DFT results

| compound | symmetry | case | theory | remark | result |
|---|---|---|---|---|---|
| Ti3NbNi4 | I4mm | - | DFT-PBEsol | - | bulk modulus K 174 GPa |
| CoPdNi₂ | #160 | - | DFT-PBEsol | - | min. optical phonon freq. at Γ (imag. as negative) 80.72 1/cm |
| YSO | Cmce | (110) surface, 10.2 Å film | DFT (LDA) | - | calculated lowest direct bandgap 1.840 eV |
| (11-20)-oriented Sc₂CS surface | #194 | 8.5 Å thick layer | rev-vdW-DF2 | doubtful: it includes the strain energy of another functional's geometry | γ_surf 1.96 J m-2 |
| CaGa₄O₇ | #15 | S_O (site 1 of 4), 1 out of 14 | GW (G₀W₀@r2SCAN) | - | calculated largest E_g near the Fermi energy 3.942 eV; calculated energy separation between the highest filled and lowest empty states 3.942 eV |
| Ag3SnSe4 | I-42m | Cd substituting for Ag (site 2 of 2), 1 in 12 | DFT-HSE06 | - | ΔE_sub -1.79 eV |
| Al2Ga2SeTe5 | P1 | - | DFT-PBEsol | - | cell volume per atom 29.9 A^3/atom |
| RbKAuSb | #38 | Ni_Au, 1 out of 8 | BLYP | - | total spin moment per cell 1 Bohr magnetons; max. atomic spin moment m_s 0.660 Bohr magnetons |